Simulation summary

DFT-PBEsol predicts that Cd3Be2SSe4 [I-4m2] (at the lattice parameters of Be2Zn3SSe4) has a nearest-neighbor distance averaged over all atoms of 2.307 Å and an average of the 4 shortest interatomic distances from the Cd site of 2.484 Å.
DFT-PBEsol predicts that In12Mn [Im-3] (1 GPa) has an average DOS within approximately ±0.4 eV of the Fermi level of 0.511 states/eV per atom, a spin polarisation near the Fermi level of -18.20 % and a largest atomic spin magnetic moment of 3.441 μB.